When Zn4Se3O (P-43m, cubic) is calculated with AM05, the mixing energy relative to ZnSe and ZnO in the F-43m structure is 105.2 meV per atom.